We ran r2SCAN+SOC on tetragonal La₅Ag₄Al(110) in P4/mmm, tetragonal (10.6 Å thin film) and found that its calculated band-gap energy is 0.0 eV. We ran HSE on the point defect V_Y× in tetragonal YTi₂Rh₂ in I4/mmm, tetragonal (25-atom simulation cell) and found that its near-Fermi-level density of states (DOS, window half-width ≈ 0.4 eV) is 0.675 states/eV per atom. When orthorhombic In₃P₂As in Pmm2, orthorhombic is calculated with PET-OMat-S (machine-learned potential), the E_form is -0.2 eV/atom. We ran DFT-LDA on a slab model of the (001) surface of TiNiAl₂ (around 12 Å in thickness, indices relative to the ordered structure's axes, outermost Al exchanged for Cu) and found that its electron work function is 4.7 eV. When monoclinic Li₃SbNi₂O₆ in C2/m, monoclinic is calculated with r²SCAN, the E_form is -1.8 eV/atom. When the (100) surface of LaRuIrB2 in I-4m2 (3.9 Å film) is calculated with r²SCAN, the electron work function is 4.6 eV. When the point defect V_Pd× (next to 12 Pd) in cubic Pd₇Cu in Fm-3m, cubic (32-atom simulation cell) is calculated with HSE (remark: doubtful), the near-Fermi-level density of states (DOS, window half-width ≈ 0.4 eV) is 0.900 states/eV per atom. When a neutral As-on-In antisite (next to 1 As and 3 P) in In2GaP2As in Cm (36-atom cell, from the pure elements) is calculated with GGA-PBEsol, the E_form is 1.8 eV. When CsRb3Sn4Bi4 in Cm is calculated with r²SCAN, the E_form is -0.4 eV/atom. We ran GGA-PBEsol on triclinic HfZr₁₇Zn₃N₃ in P1, triclinic and found that its near-Fermi-level density of states (DOS, window half-width ≈ 0.4 eV) is 0.854 states/eV per atom. We ran r²SCAN on trigonal ScBN₂ in P3m1, trigonal and found that its E_form is -0.8 eV/atom. We ran HSE06+D3(BJ) on the point defect Bi_Sb (site 1 of 3) in trigonal SbTe in P-3m1, trigonal (1/24 substitution) (remark: doubtful: it includes the strain energy of another functional's geometry) and found that its ΔE_sub is -0.3 eV.